Calculated properties

Within r²SCAN+rVV10, SiH4Te [No. 38] is found to have a mean net atomic charge of Si from Bader analysis of 2.01 e, a mean net atomic charge of H from Bader analysis of -0.34 e and a mean net atomic charge of Te from Bader analysis of -0.66 e.
Within r2SCAN, CeAmS3 [No. 62] is found to have a number of electrons in occupied 5d states per Ce atom of 1.8, a number of electrons in occupied 4f states per Ce atom of 1.2, a Ce 4f-band center vs. EF (occupied states) of -0.49 eV, a number of electrons in occupied 6d states per Am atom of 1.9, a number of electrons in occupied 5f states per Am atom of 6.4 and an Am 5f-band center vs. EF (occupied states) of -0.84 eV.
Within r2SCAN, RhPt4Cu7 [P-3m1] is found to have a shortest Cu–Cu bond length of 2.49 Å, a shortest Rh–Cu bond length of 2.60 Å and a shortest Pt–Cu bond length of 2.65 Å.
MnInF5 [Immm] was studied in r²SCAN+U, where its shortest Mn–F bond length equals 1.97 Å and its shortest In–F bond length equals 2.02 Å.
Ba2OF2 [Ibam] was studied in r²SCAN shifted to the HSE06 gap, where its E_onset (direct absorption, α = 1/μm) equals 5.04 eV, its calculated blueshift of the absorption onset from the bandgap equals 0.22 eV, its E_onset (direct absorption, α = 10/μm) equals 6.07 eV, its direct contribution to the absorption coefficient at 589 nm equals 0.00 per μm and its photovoltaic efficiency limit of a 0.5 μm film from direct optical transitions equals 0.0 %.
BiPoCl [No. 156] was studied in HSE06, where its calculated energy gap equals 1.34 eV.
Within r2SCAN, Ag3In [No. 139] is found to have a CIE L* of 87, an a* coordinate in CIELAB color space of 4, a b* value of -1 and a CIELAB chroma of 4.
Within r2SCAN, BaAg3Ge [I4mm] is found to have a K0 of 58 GPa.
Cu5Te2Se2 [No. 12] was studied in r2SCAN, where its V/N equals 20.3 Å^3/atom.
Ba(AsF6)(BF4) [No. 62] was studied in r2SCAN, where its effective electron mass in the b direction equals 1.4 mₑ, its electron effective mass along c equals 1.4 mₑ and its electron m* (∥ a) equals 1.4 mₑ.
Sc2Pd5Zn [Pbam] was studied in r2SCAN, where its Bader volume averaged over Sc sites equals 9.8 Å³, its Bader volume averaged over Pd sites equals 18.3 Å³ and its Bader volume averaged over Zn sites equals 12.9 Å³.
Ba2In2As3 [C2/m] was studied in r²SCAN+rVV10, where its V/N equals 30.4 Å^3/atom.